delafossite CuFeO<sub>2</sub> (R-3m)
functional: HSE06
calculated least direct gap: 2.11 eV